compound; space group; case; functional; remark; result
pristine monoclinic ZrO₂(1̄11); -; C atom (bonded to O and 2 C, and to O of the surface) of intact adsorbed hexafluoroacetylacetone (enol), surface coverage 0.75 nm⁻²; r2SCAN+rVV10; at best metastable, as a reacted form is lower; "bond length d(C-O) 1.44 Å; minimum bond distance r_min(C–C) 1.50 Å; longest C–C bond 1.55 Å; C–O bond length to the surface 1.39 Å; vertical offset Δz from the highest non-H atom of the pre-adsorption surface 1.4 Å"
Si dangling bond (backed by two N and one O) with added Cl near the interface of Si4O5N2 on Si(001); -; at a depth of 4.1 Å in amorphous Si₄O₅N₂ from interface 1; HISS; "one site in one model; shallow levels aren't counted; a lower structure may be missing"; equilibrium charge state for any Fermi level position in the Si gap 0.00 e
indium gallium oxide (amorphous, 2 In per 1 Ga); -; "O atom (neighbours In at 2.14 Å (which has 7 O), In at 2.15 Å (5 O), In at 2.21 Å (6 O), In at 2.41 Å (6 O); 2.91 Å from the defect) at an O vacancy holding two H (charge 0; as two H on metals; the missing O was bonded to 4 In; nearest metals In at 2.1 Å, In at 2.2 Å, In at 2.6 Å, In at 2.6 Å and In at 3.5 Å)"; HSE06 on r2SCAN geometries; "such values missed their lab check; a learned potential made the glass"; "¹⁷O quadrupole coupling C_Q (eQV_zz/h) 4.08 MHz; asymmetry ηQ of the quadrupole coupling tensor 0.36"
bare molybdenum(110); -; "reaction Si(nPr)(OMe)3 → SiC5H13O2* + CH2O* + H* (in which further bonds part too; Si(nPr)(OMe)3 = trimethoxy(propyl)silane), 1.12 nm² surface unit cell, gas-phase pressure of 10 Pa"; transition-state theory on rev-vdW-DF2//r2SCAN+rVV10; "this method missed its lab check on sticking probabilities; other bonds change too; the adsorbed molecule has a nearly broken bond; with estimated vibrations"; "log10 of the net turnover frequency in s⁻¹ at 150 °C, neglecting competing reactions 4.3; log10 of the net turnover frequency in s⁻¹ at 250 °C, neglecting competing reactions 4.3; log10 of the net turnover frequency in s⁻¹ at 350 °C, neglecting competing reactions 4.2; log10 of the net turnover frequency in s⁻¹ at 450 °C, neglecting competing reactions 4.2"
SiH₄ adsorbate on the clean (111) surface of iridium; -; coverage 0.98 per nm², reacted: split into SiH (on Ir) and 3 × H (on Ir), 3 Si-H bonds opened; vdW-DF2; -; shortest Si-Ir bond length between adsorbate and surface 2.33 Å
amorphous InGaZnO₄ with a low mass density of 4.75 g cm⁻³; -; "O atom (bonded to 2 In and 1 Ga; 3.07 Å from the defect) at interstitial H (charge -1; as a hydroxyl; nearest metals In at 2.5 Å, Zn at 2.5 Å, In at 2.8 Å, Ga at 2.9 Å and In at 3.0 Å)"; LAK on r2SCAN geometries; "such values missed their lab check; a learned potential made the glass; metals trap two of the electrons, and in HSE06 such forms are almost never as stable as charge +1"; ¹⁷O quadrupole coupling C_Q (eQV_zz/h) 5.65 MHz
B(SH)⁺(g) → B(g) + SH⁺(g); -; -; ωB97M-V//ωB97X-D3(BJ); not checked against measurements; dissociation energy at 0 K 5.41 eV
ZrSiO₄; I4₁/amd; N_O, minimum-energy configuration at every charge state; DD-r2SCAN; not checked against measurements; Ω_rel at q = 0 2.7 Å³
β-phase Si₃N₄ (0001) surface with areal densities of 6.0 NH₂/nm² and 6.0 NH/nm²; -; "band of the wag of CH2 bonded to C and Si (mixed with the rock of CH3 bonded to C; one mode per cell) at the reacting site after the step N-H* + Si(nPr)Cl3 → N-Si(nPr)Cl2* + HCl, lateral cell size 1.5 nm²"; rev-vdW-DF2; "such values missed their lab check in r2SCAN+rVV10; the product may have lower forms"; harmonic normal-mode frequency 1180 1/cm
otherwise clean Si0.25Ge0.75(001)-2×1, strained to the lattice of Si (−3.0%); -; reaction H* + H* → H2(g) (recombinative desorption) at neighbouring atoms of two dimers in one row (Si-H and Si-H), 2.36 nm² cell; rev-vdW-DF2//r2SCAN+rVV10; "not checked against measurements; a state with two lone dangling bonds may have a lower, spin-polarized form; one random arrangement of the alloy"; "reaction energy including product desorption 1.46 eV; E_rxn, adsorbed final state, no desorption 1.39 eV; energy needed to release the adsorbed product into the gas phase 0.07 eV"
gas-phase reaction YCp2(NiPr2) → YCp2 + NiPr2; -; -; ωB97M(2)//PBE0-D3(BJ); not checked against measurements; bond dissociation enthalpy at 298 K 354.0 kJ/mol
splitting of chemisorbed CHNH₂ into adsorbed CHNH and a hydrogen adatom on Al-terminated θ-CuAl₂(001); -; -; rev-vdW-DF2; not checked against measurements; ΔE_rxn (species adsorbed separately) 0.43 eV